DFT results

* rhombohedral Cd2Zn5O7 (space group #160): r2SCAN volume 12.9 Å³/atom
* orthorhombic KNaAu2S2 (space group #38): vdW-DF E_f -0.85 eV per atom
* tetragonal WMo2 (space group #123), same cell size and shape as TaMo2: vdW-DF-C09 average DOS within approximately ±0.2 eV of the Fermi level 0.554 states/eV per atom
* rhombohedral Lu2AsBi (space group #166): optB88-vdW average DOS within approximately ±0.2 eV of the Fermi level 0.174 states/eV per atom, average band velocity magnitude at E_F 6.890 10⁵ m/s
* Ti2Rh (space group I4/mmm), +1% biaxial strain in the (100) plane, other dimensions held: PBEsol average DOS within approximately ±0.2 eV of the Fermi level 0.501 states/eV per atom, average band velocity magnitude at E_F 3.917 10⁵ m/s, elastic strain energy 3.633 meV/atom, half-trace of the in-plane stress tensor (compression negative) 3.823 GPa
* CdSn4S5 (space group I4): SevenNet-l3i5 (machine-learned potential) elastic constant C44 4.88 GPa, ν_H 0.333, polycrystalline longitudinal elastic wave velocity v_l 3.302 km s⁻¹, v_t (polycrystal) 1.651 km s⁻¹, Debye temperature Θ_D from the average sound velocity 189.4 K
* WTlOBr4 (space group C2/m), +1.6% biaxial strain in the (100) plane: HSE06 calculated bandgap 0.00 eV
* tetragonal Mg2STe (space group #122): r2SCAN volume 27.6 Å³/atom